Task: estimate the r2SCAN meta-GGA result for half-Heusler yttrium platinum antimonide.
Answer: hull distance 0.0 meV atom⁻¹, cohesive energy 5.47 eV atom⁻¹, density 9.44 g/cm3 and ΔE$_f$ with SOC -1.337 eV atom⁻¹

Task: estimate the r2SCAN meta-GGA result for dilithium oxide (Pnma, No. 62).
Answer: average partial charge on lithium by Bader partitioning 0.87 e and average partial charge on oxygen by Bader partitioning -1.74 e